Calculated properties

Q: What does MACE-MPA-0 (machine-learned potential) give for PtNi3Ge4 (Pm) (under uniaxial strain of +3% in the [010] direction)?
A: The energy relative to the unstrained structure is 2.739 meV atom⁻¹ and the stress along the uniaxial loading direction (positive for tension) is 2.131 GPa.

Task: estimate the PET-OMat-S (machine-learned potential) result for Co3PtCu4 (P2/m) ((001)-plane biaxial strain: +1.6%, cell clamped out of plane).
Answer: energy relative to the unstrained structure 6.516 meV atom⁻¹ and mean in-plane stress (negative in compression) 5.194 GPa

Task: estimate the r²SCAN result for KLaZrSnO6 (I-4) (+2% biaxial strain parallel to (110)) (remark: doubtful).
Answer: energy relative to the unstrained structure 10.91 meV atom⁻¹

Task: estimate the GGA-PBEsol result for ordered RbMg0.5Cd0.5F3 (Fm-3m) (-2% biaxial strain parallel to (001)).
Answer: energy relative to the unstrained structure 5.614 meV atom⁻¹ and mean in-plane stress (negative in compression) -3.058 GPa